Relaxed structures from a DFT study of Ruddlesden-Popper Ba4Ti3O10; (001) film at -2% biaxial strain

They can include metastable forms, forms that only their symmetry keeps from distorting, and reference structures, such as a clean host or a free molecule. Many lattices were held, and may come from another functional. Learned potentials proposed many of the starting structures, and made any amorphous part.

A crystal, started in the Ruddlesden–Popper n = 3 structure (Ba4Ti3O10), relaxed in PBEsol while clamped as a (001) film:
{"group": "Fmm2", "cell": {"a": 5.542, "b": 29.43, "c": 5.542}, "sites": [["Ba", "8c", 0, 0.0677, 0.4978], ["Ba", "8c", 0, 0.2018, 0.4985], ["O", "8c", 0, 0.068, 0.9995], ["O", "8c", 0, 0.2037, 0.9991], ["O", "8d", 0.2497, 0, 0.7513], ["O", "16e", 0.2499, 0.137, 0.7493], ["Ti", "4a", 0, 0, 0.9941], ["Ti", "8c", 0, 0.1375, 0.9977]]}

A crystal, started in the Ruddlesden–Popper n = 3 structure (Ba4Ti3O10), relaxed in r2SCAN+rVV10 while clamped as a (001) film:
{"group": "Fmm2", "cell": {"a": 5.564, "b": 29.534, "c": 5.564}, "sites": [["Ba", "8c", 0, 0.0677, 0.4971], ["Ba", "8c", 0, 0.2021, 0.4982], ["O", "8c", 0, 0.068, 0.0001], ["O", "8c", 0, 0.2034, 0.9994], ["O", "8d", 0.249, 0, 0.7532], ["O", "16e", 0.2497, 0.1369, 0.7499], ["Ti", "4a", 0, 0, 0.9906], ["Ti", "8c", 0, 0.1373, 0.9963]]}

A crystal, started in the Ruddlesden–Popper n = 3 structure (Ba4Ti3O10), relaxed in LDA while clamped as a (001) film:
{"group": "I4/mmm", "cell": {"a": 3.871, "c": 29.234}, "sites": [["Ba", "4e", 0, 0, 0.2978], ["Ba", "4e", 0, 0, 0.4322], ["O", "4c", 0, 0.5, 0], ["O", "4e", 0, 0, 0.0681], ["O", "4e", 0, 0, 0.2039], ["O", "8g", 0, 0.5, 0.137], ["Ti", "2a", 0, 0, 0], ["Ti", "4e", 0, 0, 0.1375]]}
